formula  symmetry  case  functional  remark  result  lab value
Ba4CaCu2O6(CO3)  Cmm2  -  r²SCAN+U+rVV10  -  calculated band gap 0.89 eV  -
Ag₂SnTe₂Se  Cc, monoclinic  -  DFT-HSE06  -  calculated band gap 0.29 eV  -
CuPt-ordered Ga₀.₅Al₀.₅As  R3m, rhombohedral  -  DFT-HSE06  -  calculated least direct gap 1.72 eV; calculated band gap with spin-orbit coupling 1.61 eV  -
ScNb₃O₉  P2₁/m, monoclinic  -  DD-r²SCANH with spin-orbit coupling  -  calculated band gap 4.59 eV  -
La₄CoNi  P2₁/m, monoclinic  -  r²SCAN, quasi-harmonic to first order  -  mean linear thermal expansion at 300 K by r2SCAN 7.2 10⁻⁶/K; mean linear thermal expansion from 300 to 1000 K by r2SCAN 7.5 10⁻⁶/K; mean Grüneisen parameter at 300 K by r2SCAN 0.59; thermal pressure coefficient at 300 K by r2SCAN 0.84 MPa/K  -
Y4CN  Imma  (101) surface  DFT-r2SCAN  -  work function 3.80 eV  -
Mg₂Ga₂S₅  P3̄m1, trigonal  -  DFT-HSE06  -  calculated least direct gap 2.29 eV  -
Ca₂Nb₂O₇  C2/m, monoclinic  -  DFT-r2SCAN  -  density 3.57 g/cm³; energy above competing phases 30 meV/atom; cohesive energy 6.53 eV/atom  Ca2Nb2O7 (P21): density = 4.39 g/cm³
ZnZrN₂(210) surface  Pna2₁, orthorhombic  -  DFT-r2SCAN  perhaps lowered by a distortion  surface energy 1.61 J/m2  -
wurtzite-derived Zn₃MoN₄(120) surface  -  -  r²SCAN+rVV10  -  surface energy 1.29 J/m2  -
Ca2LaN2  R-3m  -  DFT-PBEsol  -  volume 21.6 Å³/atom  -
B2 LaAg(211) surface  -  -  DFT-r2SCAN  -  surface energy 0.89 J/m2  -
Ti4GeN2  Cmcm  -  r²SCAN+DMFT at 600 K with no U on the anions, paramagnetic, from the conductivity under 0.5 eV  -  plasma energy of the conductivity under 0.5 eV by DMFT 3.69 eV  -
Ca₂VO₃  P3̄m1, trigonal  temperature: 300, mass of: V, mass: 200.0  Boltzmann equation in r²SCAN, with V's mass set to 200  without scattering by spins  lattice thermal conductivity along b at 300 K by the Boltzmann equation in r2SCAN, with one element's mass changed 17.99 W/(m K); lattice thermal conductivity along c at 300 K by the Boltzmann equation in r2SCAN, with one element's mass changed 11.63 W/(m K)  -
Ti₄WIr₃(103) surface  I4/mmm, tetragonal  -  DFT-r2SCAN  -  work function 3.76 eV  -
Ba3V2O8  R-3m  (01-15) surface  DFT-r2SCAN  -  surface energy 0.64 J/m2  -
Ba₃ThTe₇(100) surface  Imm2, orthorhombic  -  r²SCAN+rVV10  -  ionization energy 4.52 eV  -
CuNbO3F  P-1  -  r²SCAN+U  -  strongest infrared line 532 cm⁻¹; strength of the strongest infrared line 1493 km/mol per formula unit; strength per volume of all the infrared lines 81.20 km/mol per Å³; share of the strongest infrared line in the strength of all 25 %; highest vibration at Γ, without the longitudinal shift 947 cm⁻¹  -
CBr₃F(111) surface  Pnma, orthorhombic  -  r²SCAN+rVV10  -  surface energy 0.11 J/m2  -
Ag₂HgSiTeS₃  Cm, monoclinic  -  DFT-HSE06  -  calculated least direct gap 1.31 eV  -
MgAgBi  F4̄3m, cubic  -  r²SCAN+rVV10  -  bulk modulus 61 GPa  -
HfCuSiAs  P4/nmm, tetragonal  -  linear response in r²SCAN  -  electron-phonon coupling λ in r2SCAN 0.19  -
spinel MnFe₂O₄(100) surface  Fd3̄m, cubic  -  r²SCAN+U  may be polar  surface energy 1.49 J/m2  -
La3Mg7In4  C2/m  (001) surface  r²SCAN+rVV10  -  surface energy 0.98 J/m2  -